At the PBEsol level, V$_8$CrMo$_3$ intermetallic [C2/m] (+1.5% biaxial strain in the (100) plane) shows a density of electronic states g(E) within roughly 0.4 eV on either side of the Fermi level of 1.189 states/eV per atom, an elastic strain energy of 5.222 meV atom⁻¹ and an average in-plane stress (σ$_{xx}$ + σ$_{yy}$)/2 (tensile > 0) of 3.856 GPa.
At the rVV10 level, C6Al2Cl10N2S4 [P-1] (at 1.5 GPa) shows a calculated energy gap of 0.78 eV.
According to PBEsol, Zn$_2$Hg$_2$SSe$_3$ [R3m] has a c$_{44}$ of 17.03 GPa, a ν$_{VRH}$ of 0.351, a longitudinal wave velocity of the polycrystalline aggregate of 3.554 km s⁻¹, a S-wave velocity of the polycrystalline material of 1.705 km s⁻¹ and a Debye temperature Θ$_D$ from the average sound velocity of 196.2 K.
According to MACE-MPA-0 (machine-learned potential), Fe2P2O7 [C2/m] (+1% uniaxial strain along [010]) (remark: doubtful: it relaxed to a cell whose proportions differ from the given one's by over 8%) has an elastic strain energy of 0.348 meV atom⁻¹ and a uniaxial stress σ (positive in tension) of 0.987 GPa.